Calculated properties

Sc3AlO6 in #148 by r²SCAN → cell volume per atom 11.0 Å3/atom